DFT results

## hexagonal V2AlC (0001) on γ′-Cu3Al (001)
r2SCAN+rVV10 results
W_sep: 4.31 J m-2
shortest nearest-neighbour distance across the interface: 2.51 Å
work function difference (V2AlC minus Cu3Al): 0.0736 eV

## rock-salt TmN (100) on hexagonal ZnO (10-10)
r2SCAN+rVV10 results
W_sep: 1.70 J m-2
shortest nearest-neighbour distance across the interface: 2.05 Å
interfacial dipole: -1.11 eV

## monoclinic NbAs2 (10-1) on cubic CaTe (100)
r2SCAN+rVV10 results
remark: this method failed a lab check: work of separation
W_sep: 0.568 J m-2

## AlB2-type YSi2 (10-10) on cubic CdS (110)
r2SCAN+rVV10 results
remark: this method failed a lab check: work of separation
W_sep: 0.695 J m-2

## hexagonal WSe2 (0001) on cubic BP (111)B
r2SCAN+rVV10 results
W_sep: 0.459 J m-2
interfacial dipole: -0.605 eV

## Fm-3m Pt(110) on Cmcm YGe3(010), fit 2
r2SCAN+rVV10 results
W_sep: 4.81 J m-2
shortest nearest-neighbour distance across the interface: 2.52 Å
work function difference (Pt minus YGe3): 2.78 eV

## bilayer OsOCl2
r2SCAN+rVV10 results
work of separation W_sep: 0.280 J m-2
shear stiffness Ks: 36.7 GPa/nm
vertical distance between the layers' facing surface atoms: 2.38 Å

## P3121 Te(10-10) on P21/m PbTi3O7(100)
r2SCAN+rVV10 results
W_sep: 0.293 J m-2
shortest nearest-neighbour distance across the interface: 2.80 Å
interfacial dipole: 0.113 eV

## tetragonal ZrSiS (001) on tetragonal FePt (001), fit 4
r2SCAN+rVV10 results
W_sep: 2.16 J m-2
shortest nearest-neighbour distance across the interface: 2.22 Å
work function difference (ZrSiS minus FePt): 0.380 eV

## orthorhombic Sb2Se3 (100) on cubic GaP (100)
r2SCAN+rVV10 results
W_sep: 0.365 J m-2
shortest nearest-neighbour distance across the interface: 2.70 Å
interfacial dipole: -0.571 eV

## orthorhombic TaNi3 (010) on bcc Cr (110)
r2SCAN+rVV10 results
W_sep: 4.79 J m-2
shortest nearest-neighbour distance across the interface: 2.35 Å
work function difference (TaNi3 minus Cr): -0.000242 eV

## Fm-3m Xe(100) on Immm CsS(011)
r2SCAN+rVV10 results
W_sep: 0.111 J m-2
shortest nearest-neighbour distance across the interface: 4.02 Å
interfacial dipole: 0.0906 eV

## orthorhombic Sb2Se3 (101) on tetragonal CuGaSe2 (110)
r2SCAN+rVV10 results
W_sep: 0.246 J m-2
shortest nearest-neighbour distance across the interface: 2.47 Å
interfacial dipole: -0.377 eV

## I4mm BaSrTi2O6(110) [perovskite (100)] on Pmc21 InGaN2(100) [wurtzite (11-20)]
r2SCAN+rVV10 results
W_sep: 2.74 J m-2
shortest nearest-neighbour distance across the interface: 1.97 Å
interfacial dipole: 0.233 eV

## Im-3m Ta(110) on P4/nmm LaOCl(001)
r2SCAN+rVV10 results
remark: this method failed a lab check: work of separation
W_sep: 0.688 J m-2

## β-MoTe2 (001) on bcc Cs (110)
r2SCAN+rVV10 results
W_sep: 0.756 J m-2
shortest nearest-neighbour distance across the interface: 3.60 Å
work function difference (MoTe2 minus Cs): 2.61 eV

## monoclinic Co2Al9 (101) on rhombohedral Sb (0001)
r2SCAN+rVV10 results
W_sep: 1.19 J m-2
shortest nearest-neighbour distance across the interface: 2.40 Å
work function difference (Co2Al9 minus Sb): 0.0641 eV

## Os (0001) coating on MgWO4 (010) (wolframite type)
r2SCAN+rVV10 results
remark: this method failed a lab check: a work of adhesion's change between two substrates
W_sep: 0.960 J m-2
min(W_sep, 2γ_metal): 0.959 J m-2
wetting angle: 137 °

## rhombohedral NiS (11-20) on α-W (110)
r2SCAN+rVV10 results
W_sep: 3.65 J m-2
shortest nearest-neighbour distance across the interface: 2.42 Å
work function difference (NiS minus W): 0.801 eV

## hexagonal BaAg5 (0001) on hexagonal CdS (11-20)
r2SCAN+rVV10 results
remark: this method failed a lab check: work of separation
W_sep: 1.10 J m-2

## α-Ta (100) on orthorhombic GeSe (100)
r2SCAN+rVV10 results
remark: this method failed a lab check: work of separation
W_sep: 3.40 J m-2

## tetragonal AlGaAs2 (100) [zincblende (110)] on tetragonal CuInSe2 (110)
r2SCAN+rVV10 results
W_sep: 1.52 J m-2
shortest nearest-neighbour distance across the interface: 2.35 Å
interfacial dipole: -0.00429 eV

## cubic KZnF3 (110) on orthorhombic La2TiO5 (100)
r2SCAN+rVV10 results
W_sep: 1.59 J m-2
shortest nearest-neighbour distance across the interface: 1.95 Å
interfacial dipole: 1.40 eV

## body-centered tetragonal In (101) on rhombohedral CuFeO2 (01-12)
r2SCAN+rVV10 results
remark: this method failed a lab check: work of separation
W_sep: 0.884 J m-2

## TiSi2 (010) (Cmcm) on pyrochlore Bi2Ir2O7 (100)
r2SCAN+rVV10 results
W_sep: 2.76 J m-2
shortest nearest-neighbour distance across the interface: 1.76 Å
work function difference (TiSi2 minus Bi2Ir2O7): -0.664 eV

## orthorhombic CaZrO3 (100) on cubic Si (110), fit 2
r2SCAN+rVV10 results
W_sep: 1.97 J m-2
shortest nearest-neighbour distance across the interface: 1.69 Å
interfacial dipole: -1.34 eV

## Pnma TiSi(210) on P-62m SrP(10-10)
r2SCAN+rVV10 results
remark: this method failed a lab check: work of separation
W_sep: 1.58 J m-2

## face-centered cubic Ag (110) on monoclinic Ta2Se3 (10-1)
r2SCAN+rVV10 results
W_sep: 0.882 J m-2
shortest nearest-neighbour distance across the interface: 2.67 Å
work function difference (Ag minus Ta2Se3): -0.304 eV

## hexagonal Nb4AlC3 (0001) on monoclinic CuAl (11-2)
r2SCAN+rVV10 results
W_sep: 3.65 J m-2
shortest nearest-neighbour distance across the interface: 2.56 Å
work function difference (Nb4AlC3 minus CuAl): 0.167 eV

## cubic K2O (110) on TiO2 (110) (P4_2/mnm)
r2SCAN+rVV10 results
W_sep: 1.72 J m-2
shortest nearest-neighbour distance across the interface: 1.73 Å
interfacial dipole: -3.43 eV

## CuPd(110) on HfO2(111) (baddeleyite structure)
r2SCAN+rVV10 results
remark: this method failed a lab check: a work of adhesion's change between two substrates
W_sep: 1.29 J m-2
min(W_sep, 2γ_metal): 1.29 J m-2
wetting angle: 110 °

## rhombohedral NiS (11-20) on α-Al (110)
r2SCAN+rVV10 results
W_sep: 2.25 J m-2
shortest nearest-neighbour distance across the interface: 2.22 Å
work function difference (NiS minus Al): 1.46 eV